MgPdCuIn (F-43m, cubic)
functional: r²SCAN
imaginary dielectric function ε$_2$ (interband only) at 3 eV: 14
imaginary dielectric function ε$_2$ (interband only) at 5 eV: 4.9

SrMgZn$_2$In$_2$ (P-3m1, trigonal)
functional: r²SCAN
imaginary dielectric function ε$_2$ (interband only) at 0.5 eV: 46
imaginary dielectric function ε$_2$ (interband only) at 0.75 eV: 29
imaginary dielectric function ε$_2$ (interband only) at 1 eV: 20
imaginary dielectric function ε$_2$ (interband only) at 1.25 eV: 17
imaginary dielectric function ε$_2$ (interband only) at 1.5 eV: 41
imaginary dielectric function ε$_2$ (interband only) at 2 eV: 30

Y2Pt6B (R-3m)
functional: r²SCAN
imaginary dielectric function ε$_2$ (interband only) at 0.5 eV: 68
imaginary dielectric function ε$_2$ (interband only) at 0.75 eV: 31
imaginary dielectric function ε$_2$ (interband only) at 1 eV: 19
imaginary dielectric function ε$_2$ (interband only) at 1.25 eV: 19
imaginary dielectric function ε$_2$ (interband only) at 1.5 eV: 23
imaginary dielectric function ε$_2$ (interband only) at 2 eV: 31

FeNi$_2$Zn (Cmmm, orthorhombic)
functional: r²SCAN
imaginary dielectric function ε$_2$ (interband only) at 0.5 eV: 57
imaginary dielectric function ε$_2$ (interband only) at 0.75 eV: 34
imaginary dielectric function ε$_2$ (interband only) at 1 eV: 22
imaginary dielectric function ε$_2$ (interband only) at 1.25 eV: 21
imaginary dielectric function ε$_2$ (interband only) at 1.5 eV: 19
imaginary dielectric function ε$_2$ (interband only) at 2 eV: 20